DFT results

1. AgCu5 (space group Cmmm, orthorhombic), (1 0 0) slab, 10.9 Å thin film: HISS work function φ 4.36 eV
2. NiGaO3, thin (001)-oriented layer, thickness ≈ 9 Å, indexed as {0001} in the underlying hexagonal cell: HSE06 magnetic moment 0.20 μB/atom
3. Na6OTe2 (space group P-3m1): r²SCAN a 6.813 Å, c 5.200 Å
4. ZrCuAl (space group P-62m, hexagonal): PET-OMat-S (machine-learned potential) (remark: without LO-TO splitting) highest phonon wavenumber at q = 0 (without LO–TO splitting) 313 cm-1
5. HfWAg (space group P4/nmm, tetragonal): HSE06 computed band gap 0.00 eV
6. Y8CGe3Te4 (space group R-3m, rhombohedral), Sb_Ge, 1-in-6 replacement: rev-vdW-DF2 (remark: doubtful: it includes the strain energy of another functional's geometry) substitution energy -0.49 eV
7. InGaAsSb (space group P3m1, trigonal), Pb_In, 1-in-9 replacement: r²SCAN (remark: doubtful) substitution energy 1.18 eV
8. CrAsTe (space group P213, cubic), (0 0 1) slab, 6.3 Å thin film: PBEsol surface energy γ 0.62 J m-2
9. YNi2Ga, thin (11-20)-oriented layer, ≈12-Å-thick layer with the outermost Ga substituted by Sn, indices in the ordered crystal's lattice basis: r²SCAN work function φ 4.34 eV
10. beta-zinc molybdate, Na_Mo, 1-in-4 replacement: DD-r²SCANH (remark: doubtful: the cell may not be fully relaxed) computed largest eigenvalue gap in the neighborhood of the Fermi level 0.927 eV; vs measured: undoped ZnMoO4 (wolframite, P2/c): band gap = 3.22 eV
11. Rb2NbVO2I8 (space group P-1, triclinic): LDA magnetic moment 0.04 μB/atom
12. Fe4PdPt4 (space group I4/mmm, tetragonal): HSE06 (remark: doubtful: it includes the strain energy of another functional's geometry) formation energy -0.41 eV/atom
13. ScAuO3 (space group Cmmm, orthorhombic), neutral V_Sc, 30-atom supercell: r²SCAN mean outward relaxation of the nearest neighbours around the defect 0.182 Å, largest host-atom relaxation distance 0.311 Å
14. Nb5C4N (space group R-3m, rhombohedral), Se_N, 1-in-4 replacement: HSE06 (remark: doubtful) substitution energy 2.80 eV
15. SnGeSSe3 (space group C2/m): HSE06+D3(BJ) computed largest eigenvalue gap in the neighborhood of the Fermi level 0.709 eV, computed E_LUMO − E_HOMO 0.709 eV
16. Y3Ag3SnSe8 (space group R-3m, rhombohedral): PBEsol average DOS within approximately ±0.4 eV of the Fermi level 0.245 states/eV per atom